First-principles data

With MACE-MPA-0+D3(BJ) (machine-learned potential), we obtain for zircon-type HfO4Si (+1% biaxial strain parallel to (001)) a ΔE vs. the undeformed cell of 2.729 meV atom⁻¹ and an avg. in-plane stress (+ = tension) of 3.914 GPa.
With r2SCAN+SOC, we obtain for delafossite CuO2Y (space group R-3m) (+1% biaxial strain parallel to (11-20)) a ΔE vs. the undeformed cell of 2.504 meV atom⁻¹ and an avg. in-plane stress (+ = tension) of 2.601 GPa.
With DFT-PBEsol, we obtain for ZrSiC2 (space group P3m1) (+2.4% biaxial strain in the (0001) plane) a ΔE vs. the undeformed cell of 9.102 meV atom⁻¹ and an avg. in-plane stress (+ = tension) of 4.652 GPa.
With GFN1-xTB (tight binding), we obtain for SC16 AsGa (space group Pa-3) (uniaxial ε_[001] = +3%, ε⊥ = 0) a ΔE vs. the undeformed cell of 5.875 meV atom⁻¹ and a uniaxial stress (tension positive) of 2.784 GPa.
With r2SCAN+rVV10, we obtain for hexagonal BMg3N3 (+1.5% (0001) biaxial strain, out-of-plane dimension fixed) a ΔE vs. the undeformed cell of 4.069 meV atom⁻¹ and an avg. in-plane stress (+ = tension) of 3.666 GPa.
With vdW-DF-C09, we obtain for BaS3 (space group P-421m) (+0.5% biaxial strain parallel to (001)) a ΔE vs. the undeformed cell of 0.341 meV atom⁻¹ and an avg. in-plane stress (+ = tension) of 0.448 GPa.
Calculations on O2Sn (space group Pbca) (+1% biaxial strain parallel to (001)) with CAM-B3LYP yield a ΔE vs. the undeformed cell of 2.294 meV atom⁻¹ and an avg. in-plane stress (+ = tension) of 3.278 GPa.
With PET-OMAD-S (machine-learned potential), we obtain for GaAlS2Se (space group Cm) (+2.4% uniaxial strain along [010]) a ΔE vs. the undeformed cell of 3.490 meV atom⁻¹ and a uniaxial stress (tension positive) of 2.032 GPa.